one Al atom on free-standing pristine monolayer 1H-TaS2 by RPBE on rev-vdW-DF2 geometries (remark: not checked against measurements) → ΔE‡ for passage through the sheet, relative to the landing site 3.12 eV
the gas-phase ligand exchange Ti(N(CH3)2)4 + Si2H6 → TiH(N(CH3)2)3 + CH3N(CH3)SiH2SiH3 by ωB97M-V//ωB97X-D3(BJ) (remark: not checked against measurements) → ΔH_rxn at 298 K 49.5 kJ/mol, ΔG of reaction at 100 °C and 1 bar 41.4 kJ/mol, ΔG of reaction at 200 °C and 1 bar 38.7 kJ/mol, ΔG of reaction at 300 °C and 1 bar 35.9 kJ/mol, ΔG of reaction at 400 °C and 1 bar 33.0 kJ/mol
isolated neutral Ru–Lu diatomic system, for the lowest state found, signed by the polarity of the lutetium end by scalar-relativistic r²SCAN → permanent dipole moment (PDM) at R = 0.8 Å 2.29 D, permanent dipole moment (PDM) at R = 0.9 Å 2.51 D, permanent dipole moment (PDM) at R = 1 Å 2.78 D, permanent dipole moment (PDM) at R = 1.1 Å 2.92 D, permanent dipole moment (PDM) at R = 1.2 Å 2.82 D, permanent dipole moment (PDM) at R = 1.3 Å 2.42 D
isolated neutral Mo–Cs diatomic system, lowest state found, referenced to the free atoms by scalar-relativistic r²SCAN (remark: not checked against measurements) → E_int at R = 2.4 Å 1.164 eV, E_int at R = 2.6 Å 0.472 eV, E_int at R = 2.8 Å 0.054 eV, E_int at R = 3 Å -0.217 eV